First-principles data

## γ-cadmium(II) hydroxide
r²SCAN results
total (electronic + ionic) dielectric constant: 7.5

## tetragonal MgBeSi₂As₄ (I4̄, No. 82), for T = 600 K
r²SCAN results
force from third-order IFCs as % of that from second-order IFCs at classical thermal displacements: 22
four-phonon percentage of the total scattering rate of heat-carrying phonons: 18
coherences' conductivity κC as a percentage of total lattice thermal conductivity: 1

## Rb2TeSe2 (Cmc21)
r²SCAN+rVV10 results
rms displacement of Rb along the a axis at 298 K: 0.176 Å
√⟨u_b²⟩ of Rb at 298 K: 0.146 Å
root-mean-square displacement of rubidium along the c axis at 298 K: 0.151 Å
rms displacement of Te along the a axis at 298 K: 0.144 Å
√⟨u_b²⟩ of Te at 298 K: 0.127 Å
root-mean-square displacement of tellurium along the c axis at 298 K: 0.134 Å

## Ho₂Ge₂O₇ pyrogermanate
r²SCAN results
elastic constant C11: 277 GPa
elastic constant C12: 96.3 GPa
elastic constant C13: 88.1 GPa
elastic constant C33: 295 GPa
elastic constant C44: 45.8 GPa
elastic constant C66: 57.6 GPa

## rhombohedral AlSiTe (R3̄m, No. 166), for T = 300 K
r²SCAN+rVV10 results
phonon thermal conductivity along the a axis: 32 W/(m K)
LTC along the b-axis: 32 W/(m K)
κL along c: 2.2 W/(m K)

## Ca2Sb (I4/mmm)
r²SCAN+rVV10 results
pressure dependence ∂νi/∂P of the highest-frequency vibration: 5.0 cm-1/GPa
mode Grüneisen parameter of the highest-frequency phonon: 0.84
minimum phonon Gruneisen parameter with a low-frequency cutoff of 50 cm-1: 0.7
volumetric elastic modulus: 39 GPa

## orthorhombic Ba₂InSbSe₅ (Cmc2₁, No. 36), electrons as charge carriers
HSE06 + SOC results
Seebeck coefficient α for a doping density of 1e+18/cm³ at 600 K: -540 uV/K
Seebeck coefficient α for a doping density of 1e+19/cm³ at 600 K: -349 uV/K
Seebeck coefficient α for a doping density of 1e+20/cm³ at 600 K: -183 uV/K
Seebeck coefficient α for a doping density of 1e+21/cm³ at 600 K: -44 uV/K

## monoclinic Cu₂HgGeSe₂S₂ (C2, No. 5), holes
r²SCAN + SOC results
remark: The undoped crystal's own electrons and holes change the coefficient by 10 μV/K or more up to 10¹⁹ per cm³ at 300 K, up to 10²⁰ at 600 K and up to 10²⁰ at 900 K, and the second set's often at heavier doping and lower temperature too. Those values, of which some even have their sign reversed, hang on the gap, and on giving electrons and holes the same relaxation time. r2SCAN usually makes a gap too narrow. HSE06 gives these bands a gap of 0.74 eV
maximum power factor per unit relaxation time (PF/τ) for Seebeck magnitudes ≥ 100 μV/K at 300 K: 14 ×10¹⁰ W/(m K² s)

## Sr2Bi2Se5 (P-3m1)
r²SCAN and r²SCAN+rVV10 results
highest polar LO phonon frequency: 212 cm⁻¹

## YB (R-3m)
r²SCAN results
Drude plasma frequency: 4.2 eV
vF,rms: 0.35 ×10⁶ m/s
logarithmic average phonon frequency ω_log: 20 meV
root-mean-square phonon energy ħω_2 weighted by electron–phonon coupling: 29 meV
λ⟨(ħω)²⟩: 550 meV²
phonon energy at which the cumulative electron-phonon coupling λ(ω) reaches half its total: 18 meV

## tetragonal AgBiCr₄O₁₄ (I4, No. 79)
r²SCAN results
remark: signs depend on the cell's orientation
d33 coefficient for second-harmonic generation: -10.2 pm/V
d31 coefficient for second-harmonic generation: -2.24 pm/V

## tetragonal Cu₄O₃ (I4₁/amd, No. 141), for T = 300 K
r²SCAN results
phonon thermal conductivity along the a axis: 16 W/(m K)
LTC along the b-axis: 16 W/(m K)
κL along c: 13 W/(m K)

## rhombohedral zinc phosphorus triselenide (Zn₂P₂Se₆) (R3̄, No. 148)
r²SCAN + SOC results
σ/τ (undoped, 900 K): 0.00026 ×10¹⁸ per Ω m s

## RbErO2 (R-3m), at 300 K
r²SCAN results
phonon thermal conductivity: 8.9 W/(m K)
phonon thermal conductivity of the isotopically pure crystal: 9.0 W/(m K)
lattice thermal conductivity κL for 100 nm grains: 6.6 W/(m K)
lattice component of thermal diffusivity: 4.1 mm²/s
constant-volume volumetric heat capacity ρc_v: 2.17 MJ/(m³ K)
heat-capacity-weighted anharmonic phonon linewidth as a percentage of frequency: 1.7

## Ni2P2Se3S3 (P1), at 600 K
r²SCAN+rVV10 results
frequency at which the normalised accumulated lattice thermal conductivity for 100 nm crystallites reaches 50%: 53 cm⁻¹
frequency at which the normalised accumulated lattice thermal conductivity for 100 nm crystallites reaches 90%: 84 cm⁻¹

## triclinic BaAu₂GeSe₃S (P1, No. 1)
r²SCAN+rVV10 results
computed band gap: 0.80 eV